{"compound": "MgZnBe4N4", "space_group": "R3m, rhombohedral", "method": "HSEsol", "heat of formation [eV/atom]": -0.9}
{"compound": "CrVMoO7", "space_group": "R3, rhombohedral", "method": "r2SCAN+U", "heat of formation [eV/atom]": -2.2}
{"compound": "Fe11Co3Au2", "space_group": "Pm-3m, cubic", "method": "DFT-r2SCAN", "heat of formation [eV/atom]": 0.0}
{"compound": "Cs2PdCl4", "space_group": "P4/mmm", "method": "DFT-HSE06", "heat of formation [eV/atom]": -1.6}
{"compound": "MgOs2O6", "space_group": "P42/mnm", "method": "DFT-r2SCAN", "heat of formation [eV/atom]": -1.6}
{"compound": "Th4BC3", "space_group": "Pm-3m, cubic", "method": "DFT-r2SCAN", "heat of formation [eV/atom]": -0.3}
{"compound": "SrLaCrO4", "space_group": "I4mm, tetragonal", "method": "r2SCAN+U", "heat of formation [eV/atom]": -3.2}
{"compound": "kyawthuite (bismuth antimonate)", "method": "r2SCANh", "heat of formation [eV/atom]": -1.5}
{"compound": "CrW2O6", "space_group": "P42/mnm, tetragonal", "method": "r2SCAN+U", "heat of formation [eV/atom]": -2.2}
{"compound": "Eu2Ta5O9", "space_group": "P4/mmm, tetragonal", "method": "DFT-r2SCAN", "heat of formation [eV/atom]": -2.8}
{"compound": "HfMo5Si4", "space_group": "Amm2, orthorhombic", "method": "DFT-PBE", "heat of formation [eV/atom]": -0.4}
{"compound": "manganous oxide", "space_group": "Pm, monoclinic", "method": "r2SCAN+U", "heat of formation [eV/atom]": -1.9, "measured": "MnO (cubic, Fm-3m): formation enthalpy = -385.1 kJ/mol, or -1.996 eV/atom (298 K)"}
{"compound": "Ba3P14", "space_group": "P-1, triclinic", "method": "r2SCAN+rVV10", "heat of formation [eV/atom]": -0.5}
{"compound": "Ir2WGa", "space_group": "Pmmn, orthorhombic", "system": "treated as non-magnetic", "method": "DFT-r2SCAN", "heat of formation [eV/atom]": -0.2}
{"compound": "AuIrTeBr2", "space_group": "C2/m, monoclinic", "method": "r2SCAN+rVV10", "heat of formation [eV/atom]": -0.3}
{"compound": "Ba2CrOsO6", "space_group": "P-3m1, trigonal", "method": "r2SCAN+U", "heat of formation [eV/atom]": -2.5}
{"compound": "Cs3Si2Cl11", "space_group": "P-42m, tetragonal", "method": "r2SCAN+rVV10", "heat of formation [eV/atom]": -1.8}
{"compound": "NaTi2Cl6", "space_group": "Fdd2, orthorhombic", "method": "DFT-PBE", "heat of formation [eV/atom]": -1.6}
{"compound": "Mo3B", "space_group": "Cmcm, orthorhombic", "method": "DFT-r2SCAN", "heat of formation [eV/atom]": -0.2}
{"compound": "Ra2FePdO6", "space_group": "R3m, rhombohedral", "method": "r2SCAN+U", "heat of formation [eV/atom]": -1.9}
{"compound": "α-ThSi2-type calcium disilicide", "method": "DFT-PBE", "heat of formation [eV/atom]": -0.4, "measured": "CaSi2 (R-3m): formation enthalpy = -151 kJ/mol"}
{"compound": "K4Li2Y3H10", "space_group": "I4/mmm, tetragonal", "method": "DFT-PBE", "heat of formation [eV/atom]": -0.4}
{"compound": "germanium(II) fluoride", "space_group": "P212121, orthorhombic", "method": "r2SCAN+rVV10", "heat of formation [eV/atom]": -2.2, "measured": "formation enthalpy = -157.35 kcal/mol (298 K)"}
{"compound": "Ba2LuBiO6", "space_group": "R-3, rhombohedral", "method": "r2SCANh", "heat of formation [eV/atom]": -2.7}